- Zn$_{0.67}$Mg$_{0.33}$O in the flat-layer P6_3/mmc-type hexagonal structure (planarity imposed), 16.7% of cation sites occupied by Be, stress-free, one quasi-random Zn24Mg16Be8O48 cell: PBEsol (remark: not checked against measurements) energy relative to the wurtzite phase 104.7 meV per formula unit
- amorphous Al$_{2}$O$_{3}$ with 7.2×10¹⁴ OH/cm², reaction PH2(tBu) → PH(tBu)* + H* (PH2(tBu) = (tert-butyl)phosphine), 1.11 nm² cell: ωB97M-V//r2SCAN+rVV10 (remark: not checked against measurements; one patch of a glass that a learned potential made; the slab has a lower form) reaction energy (from the separated reactants to the adsorbed products) 1.20 eV
- 4H-carborundum, iron replacing silicon, 4H polytype, charge -2, spin 2, on the hexagonal site of Si, about Cs symmetry, nucleus: Fe with 4 C at 2.04 to 2.05 Å, part of the defect and with the most spin: DD-PBE0 on HSE06 geometries (remark: transition-metal guests' couplings missed their lab check; sensitive to the k-mesh; the orbital term is left out, and may be large) isotropic ⁵⁷Fe hyperfine coupling a -9.43 MHz, axial ⁵⁷Fe hyperfine coupling b (A∥ = a + 2b) 5.17 MHz
- unpassivated a-InGaZnO$_{4}$ surface, reaction NH3 → NH2* + H* (dissociative adsorption), 1.16 nm² cell: r2SCAN+rVV10 (remark: one patch of a glass that a learned potential made; so low a frequency is only rough) lower bound on the transition state's imaginary frequency 142 cm-1
- gaseous TiCl4(NCMe), name: (acetonitrile)tetrachlorotitanium: binary-encounter-Bethe (BEB) theory on Hartree-Fock orbitals with an ωB97M-V threshold (remark: not checked against measurements; Hartree-Fock's electronic state may differ from DFT's) total electron-impact ionization cross section at 100 eV 20.6 Å², total electron-impact ionization cross section at 200 eV 16.3 Å², total electron-impact ionization cross section at 500 eV 9.52 Å², total electron-impact ionization cross section at 1000 eV 5.76 Å²
- clean MgO(100) surface, C atom (bonded to 2 O, and to O of the surface) of intact adsorbed CO2, coverage 0.71 per nm²: r2SCAN ΔSCF on r2SCAN+rVV10 geometries (remark: less sure, as electrons probably drifted into a level that the hole pulls down) core-level C 1s binding energy (from the vacuum level of the adsorbate-free surface, calibrated to one measured line) 293.84 eV
- Si(CH3)(OC(CH3)(CHC(CH3)(O))) adsorbed on Ru(0001): r2SCAN+rVV10//rev-vdW-DF2 (remark: the same calculation in rev-vdW-DF2 missed its lab check) formation energy (against CH4(g), SiH4(g), H2O(g) and H2(g)) 2.29 eV
- amorphous Ga-Zn-O with Ga:Zn = 5:1, O atom (bonded to 2 Ga and 1 Zn; 3.90 Å from the defect) at an O vacancy holding one H (charge -1; as H on metal; the missing O was bonded to 3 Ga; nearest metals Ga at 1.6 Å, Ga at 1.8 Å, Ga at 2.1 Å, Ga at 3.4 Å and Ga at 3.4 Å): r2SCAN (remark: not checked against measurements; a learned potential made the glass; metals trap two of the electrons, and in HSE06 such forms are almost never as stable as charge +1; without the cell's charged background, about 0.2 eV higher per unit of positive charge; with the core hole its sign may differ) initial-state O 1s binding-energy shift (relative to its element's mean in the defect-free film) -0.04 eV, initial-state O 1s binding-energy shift (relative to the same atom without the defect) 0.03 eV
- gas-phase dissociative ionization e⁻ + Mo(O)EtCl → Mo(O)Et + Cl⁺ + 2 e⁻: PBE0-D3(BJ)//ωB97X-D3(BJ) (remark: not checked against measurements; a ground state's spin is unsure) thermochemical threshold energy at 0 K 17.49 eV
- dissociation of SiH$_{2}$(AsH$_{3}$) into SiH(AsH$_{3}$) and H in the gas phase: ωB97M-V//ωB97X-D3(BJ) (remark: not checked against measurements) bond dissociation energy at 0 K 3.26 eV
- amorphous Ga-Zn-O with Ga:Zn = 1:1, random atom, defect-free: r2SCAN ΔSCF (remark: not checked against measurements; a learned potential made the glass) core-level Ga 2p binding-energy shift (relative to its element's mean in the defect-free film, mean over 4 sites) -0.04 eV, core-level Ga 2p binding-energy shift (relative to its element's mean in the defect-free film, lowest of 4 sites) -0.38 eV, core-level Ga 2p binding-energy shift (relative to its element's mean in the defect-free film, highest of 4 sites) 0.30 eV, scatter (1σ) of the core-level Ga 2p binding-energy shift (over 4 sites) 0.29 eV, core-level O 1s binding-energy shift (relative to its element's mean in the defect-free film, mean over 16 sites) -0.15 eV, core-level O 1s binding-energy shift (relative to its element's mean in the defect-free film, lowest of 16 sites) -0.54 eV
- process WFCl(g) + e⁻ → WF(g) + Cl⁺(g) + 2e⁻: r2SCAN-D4//ωB97X-D3(BJ) (remark: not checked against measurements; includes a large, rough spin-orbit shift; a ground state's spin is unsure) thermochemical threshold energy at 0 K 17.51 eV
- monoclinic HfO2 (space group P21/c), interstitial Au, charge 0, spin 1/2, about C1 symmetry, nucleus: O with 3 Hf at 2.15 to 2.31 Å and 1 Au at 2.17 Å, 2.17 Å from the atom with the most spin: PBEsol on HSE06 geometries (remark: this charge is never the stable one) isotropic ¹⁷O hyperfine coupling a -22.9 MHz, axial ¹⁷O hyperfine coupling b (A∥ = a + 2b) -12.2 MHz, quadrupole coupling eQVzz/h of ¹⁷O -2.98 MHz, net spin on the atom (in its Voronoi cell) 0.073 electrons
- SiCl$_{2}$(CH$_{3}$)$_{2}$ on the (111) surface of nickel: rev-vdW-DF2 zero-point energy change on adsorption 0 eV, net Bader charge on the adsorbate 0.00 e, work function change on adsorption (one adsorbate per 0.85 nm²) -0.52 eV, highest harmonic wavenumber of the adsorbate 3030 cm-1
- sinoite (disilicon dinitride oxide), vacancy–vacancy complex (V$_\text{O}$–V$_\text{Si}$), charge 0, spin 1, about C1 symmetry, nucleus: Si with 1 O at 1.63 Å and 3 N at 1.69 to 1.74 Å, 1.69 Å from the atom with the most spin, the lower in isotropic coupling's size of 2 such: HSE06 (remark: the ground state is unsure; the isotropic part lacks core polarization) principal ²⁹Si hyperfine value (smallest in size) 12.9 MHz, principal ²⁹Si hyperfine value (middle in size) 16.7 MHz, principal ²⁹Si hyperfine value (largest in size) 16.8 MHz
- regular O atom near the interface of an amorphous Al$_{2}$O$_{3}$ film on a bixbyite In$_{2}$O$_{3}$(001) surface, 0.1 Å into the amorphous Al2O3 from interface 1, total charge +1, reaction: O-H → H on another O, sought towards the channel's middle: r2SCAN (remark: one path at one site in one model; only H's modes are counted, with one too many at the saddle; not checked against measurements) zero-point correction to the forward barrier (with hydrogen) -0.066 eV, zero-point correction to the forward barrier (with deuterium) -0.047 eV, zero-point correction to the reverse barrier (with hydrogen) -0.071 eV, zero-point correction to the reverse barrier (with deuterium) -0.050 eV, zero-point correction to the reaction energy (with hydrogen) 0.005 eV, zero-point correction to the reaction energy (with deuterium) 0.003 eV